Computed values

Task: estimate the r2SCAN+rVV10 with HSE06 band edges result for interstitial cobalt in zincblende GaSb (dopant-favourable growth limit, μ_Co − μ_Co(elemental) = -0.16 eV) (remark: an unsure finite-size correction; a lower state may be missing; not checked against measurements).
Answer: E_f(q = +1, EF = E_VBM) 1.59 eV, E_f(q = 0, EF = E_VBM) 2.41 eV, E_f(q = -1, EF = E_VBM) 3.69 eV, E_f(q = -2, EF = E_VBM) 5.04 eV and formation energy with the Fermi level at midgap 2.03 eV

Q: What does r2SCAN with HSE06 band edges give for lead replacing silicon in HfSiO4 [I4_1/amd] (dopant-favourable growth limit, (Δμ_Pb, Δμ_Si) = (-1.45, -7.1) eV with respect to the elements) (remark: not converged with the cell's size; an unsure finite-size correction; not checked against measurements)?
A: The E_f(q = +4, EF = E_VBM) is 1.90 eV and the E_f(q = +3, EF = E_VBM) is 1.69 eV.

Task: estimate the r2SCAN with HSE06 band edges result for ruthenium replacing magnesium in MgZn3Se4 [P-43m] (ordered alloy, at the chemical-potential limit that minimizes the defect formation energy, μ_Ru = 0 eV and μ_Mg = -2.16 eV referenced to the elements) (remark: not checked against measurements).
Answer: E_f(q = +2, EF = E_VBM) 0.35 eV, E_f(q = +1, EF = E_VBM) 1.11 eV, E_f(q = 0, EF = E_VBM) 2.31 eV, E_f(q = -1, EF = E_VBM) 4.31 eV, E_f(q = -2, EF = E_VBM) 7.57 eV and formation energy with the Fermi level at midgap 2.31 eV

Q: What does r2SCAN with HSE06 band edges give for cobalt replacing aluminum in rhombohedral LaAlO3 (dopant-favourable growth limit, (Δμ_Co, Δμ_Al) = (0, -5.19) eV with respect to the elements) (remark: not converged with the cell's size; not checked against measurements)?
A: The E_f(q = +2, EF = E_VBM) is -1.97 eV.

Task: estimate the HSE result for Pd on Ba's site in tetragonal BaTiO3 [P4mm] (with the pure elements as reservoirs) (remark: the perfect host is probably unstable at 0 K; a hybrid suits this metal reservoir poorly; not checked against measurements).
Answer: E_f(q = -2, EF = E_VBM) 12.51 eV

Task: estimate the r2SCAN with HSE06 band edges result for Rh on Zr's site in HfZrO4 [P21] (an ordered alloy, in the growth that favours it most, with chemical potentials relative to the elements of -0.32 eV for Rh and -8.68 eV for Zr) (remark: not checked against measurements).
Answer: E_f(q = -4, EF = E_VBM) 16.32 eV and formation energy with the Fermi level at midgap 0.88 eV

Q: What does HSE give for interstitial cobalt in ZrO2 [Pca2_1] (using elemental reference phases for the atomic chemical potentials) (remark: a lower state may be missing; a hybrid suits this metal reservoir poorly; not checked against measurements)?
A: The E_f(q = -2, EF = E_VBM) is 13.29 eV and the E_f(q = -3, EF = E_VBM) is 18.54 eV.

Task: estimate the r2SCAN+rVV10 with HSE06 band edges + a hydrogenic model with r2SCAN's band mass result for interstitial aluminum in B1 PbS (dopant-favourable growth limit, μ_Al − μ_Al(elemental) = -1.29 eV) (remark: a lower state may be missing; not checked against measurements).
Answer: E_f(q = +2, EF = E_VBM) 0.78 eV, E_f(q = +1, EF = E_VBM) 1.57 eV and E_f(q = 0, EF = E_VBM) 2.38 eV

Task: estimate the r2SCAN with HSE06 band edges result for tellurium replacing antimony in Al8SbAs7 [F-43m] (ordered alloy, at the chemical-potential limit that minimizes the defect formation energy, μ_Te = -0.92 eV and μ_Sb = -0.52 eV referenced to the elements) (remark: not checked against measurements).
Answer: E_f(q = +1, EF = E_VBM) -1.02 eV, E_f(q = -1, EF = E_VBM) 2.76 eV and formation energy with the Fermi level at midgap -0.19 eV

Task: estimate the HSE result for B on Ga's site in GaAl7N8 [Cm] (an ordered alloy, with the pure elements as reservoirs) (remark: not checked against measurements).
Answer: E_f(q = +1, EF = E_VBM) 0.05 eV

Q: What does HSE give for rhodium replacing magnesium in normal spinel MgAl2O4 (using elemental reference phases for the atomic chemical potentials) (remark: a hybrid suits this metal reservoir poorly; not checked against measurements)?
A: The E_f(q = -1, EF = E_VBM) is 11.56 eV and the E_f(q = -3, EF = E_VBM) is 24.97 eV.

Q: What does r2SCAN+rVV10 with HSE06 band edges give for beryllium replacing molybdenum in alpha-MoTe2 (dopant-favourable growth limit, (Δμ_Be, Δμ_Mo) = (-0.92, -0.92) eV with respect to the elements) (remark: not converged with the cell's size; not checked against measurements)?
A: The E_f(q = 0, EF = E_VBM) is 3.04 eV and the formation energy with the Fermi level at midgap is 3.04 eV.